amorphous ZrO₂ film on amorphous Al₂O₃, Zr atom (bonded to 6 O at 2.00 to 2.40 Å and 1 Al at 3.20 Å; 2.0 Å from the defect's centre; 0.4 Å into the amorphous ZrO2 from the interface) at an O vacancy (charge +1; spin moment 1 μB; 0.5 Å into the amorphous Al2O3 from the interface) in a stack | HSE06 ΔSCF (remark: atoms' shifts narrowly missed their lab check; one small model of the interface; the mean of any spin-split line) | ΔBE(Zr 3d) vs. the interior mean of defect-free amorphous ZrO₂ 0.02 eV
orthorhombic Hf₀.₅Zr₀.₅O₂(100)/amorphous SiO₂ stack, Zr atom (bonded to 6 O at 2.08 to 2.45 Å and 1 F at 2.16 Å; bonded to the added F; 1.8 Å into the orthorhombic Hf0.5Zr0.5O2 from the interface) at an O vacancy with added F (charge -1; 0.7 Å into the orthorhombic Hf0.5Zr0.5O2 from the interface) in a stack | PBEsol ΔSCF on HSE06 geometries (remark: atoms' shifts narrowly missed their lab check; one small model of the interface; the alloy is an ordered stand-in) | Zr 3d BE shift vs. the same atom without the defect -1.49 eV | Zr 3d core-level shift in the initial-state approximation, with respect to the same atom in the absence of the defect -0.65 eV | ΔE_B^final(Zr 3d), screening term only, vs. the same atom without the defect -0.84 eV